DFT results

FeSi₄As₃P (space group P1) by DFT-r2SCAN => V/N 17.4 Å³ per atom
Ba3MgGe2 (space group Ibam) by LAK (remark: doubtful: it includes the strain energy of another functional's geometry) => formation energy -0.44 eV/atom
VCu₃O₆ (space group Cmc2₁), (100) facet, film thickness 7.9 Å by DFT-r2SCAN => calculated electronic band gap 0.27 eV
MgCd₃Hg₂Te₆ (space group P1), phosphorus substituting for tellurium (PTe) (site 1 of 6), substituted fraction x = 1/12 by r2SCAN+D4+SOC (remark: doubtful: it includes the strain energy of another functional's geometry) => ΔE_sub 1.49 eV
TeO₃ (tellurium trioxide) (space group R3̄c), zinc substituting for tellurium (ZnTe), substituted fraction x = 1/8 by DFT-PBEsol => net spin magnetic moment per cell 4 μB, maximum atom-resolved spin moment 0.443 μB
GeSi5 (space group Pmn21) by SCAN (remark: doubtful: it includes the strain energy of another functional's geometry) => formation energy 0.01 eV/atom
BaCa2Sn (space group Cmcm) by PET-OMat-S (machine-learned potential) => lowest optical-branch frequency at the BZ center (negative for an imaginary mode) 41.13 cm^-1
EuGaGe (space group P6₃/mmc), neutral gallium monovacancy (VGa), relative to the pure elements, supercell of 36 atoms by DFT-r2SCAN => formation energy 0.95 eV
Al₃AsSb₂ (space group P6₃mc), (101̄0) facet, film thickness 7.3 Å by MGGAC => calculated minimum vertical band gap 1.734 eV
RbLiZnO₂ (space group I4̄m2), (100) facet, film thickness 3.5 Å by HISS => ionisation energy 5.44 eV
Rb2KRhCl6 (space group P-3m1) by sX-LDA => calculated electronic band gap 3.72 eV
HfZr₂Ag, (110) film, about 9 Å thick, with titanium in place of the outermost zirconium by DFT-PBEsol => electron work function 3.84 eV
FePd₉Sn₂ (space group P4/mmm) by DFT-HSE06 => maximum atom-resolved spin moment 3.895 μB
VCoPt14 (space group P4/mmm), neutral Pt vacancy (site 4 of 5), 32-atom cell, from the pure elements by BEEF-vdW (remark: doubtful: it includes the strain energy of another functional's geometry) => formation energy 0.75 eV
Pt₅In (space group P6̄2m) by HISS => density of states within about 0.4 eV of the Fermi energy 0.721 states/eV per atom
MgScNi (space group Cmcm), (001) facet, film thickness 7.5 Å by DFT-PBEsol => γ_surf 1.40 J m⁻²
NiSi₂ (nickel disilicide), (311) film, about 15 Å thick, with germanium in place of the outermost silicon by DFT-PBEsol => calculated electronic band gap 0.00 eV
Rh2Cu5 (space group C2/c) by DFT-PBEsol => bulk modulus B_0 197 GPa
Ag4SiCO6 (space group Pm) by r2SCAN+rVV10 (remark: doubtful: it includes the strain energy of another functional's geometry) => formation energy -1.20 eV/atom
FrCuO (space group Cmcm), (100) surface, 15.2 Å film by HISS+SOC => calculated minimum vertical band gap 2.017 eV
Bi₅SbS₂Te₇ (space group Cm), sheet, 2 monolayers by HISS (remark: doubtful) => conduction band minimum below the vacuum level 4.49 eV
CdSbP (space group C2) by DFT-HSE06 => closest atom–atom distance 2.205 Å
Li₂Hf₃ZrN₆ (space group Cm) by DFT-HSE06 => calculated electronic band gap 2.87 eV
TaTi₅O₁₂ (space group C2/m), nitrogen substituting for oxygen (NO) (site 2 of 5), substituted fraction x = 1/24 by r2SCAN+D3(BJ) => ΔE_sub 3.02 eV
TaCuAl2 (space group P4/mmm) by DFT-r2SCAN => density of states within about 0.4 eV of the Fermi energy 0.246 states/eV per atom
BaRhIrSn2 (space group I-4m2), K substituting for Ba, 1 in 5 by DFT-PBEsol => ΔE_sub 1.45 eV
TaNi₄Al₅ (space group P4/mmm), (110) facet, film thickness 4.0 Å by HSE12s => calculated electronic band gap 0.00 eV
Sc₄AlN₅ (space group I4/m), titanium substituting for scandium (TiSc), substituted fraction x = 1/12 by DFT-r2SCAN => a-axis lattice constant 6.953 Å, c-axis lattice parameter 4.436 Å, average nearest-neighbor distance at the 6-coordinate dopant site 2.146 Å, ΔV_atom/V_atom -1.534 %
SnBiSbTe₄ (space group P2/m) by LAK => electron effective mass 0.11 mₑ
ScCoCuSn (space group F4̄3m), neutral cobalt monovacancy (VCo), relative to the pure elements, supercell of 32 atoms by DFT-PBEsol => formation energy -0.01 eV
SrVNiAs₂ (space group I4̄m2), platinum substituting for nickel (Pt_Ni), substituted fraction x = 1/5 by PBEsol+DMFT => largest persistent d-electron local moment in the paramagnet 1.082 μB, highest instantaneous on-site magnetic moment of the d electrons 2.161 μB
orthorhombic platinum silicide (space group Pnma), silver substituting for silicon (AgSi), substituted fraction x = 1/16 by DFT-r2SCAN => ΔE_sub 0.50 eV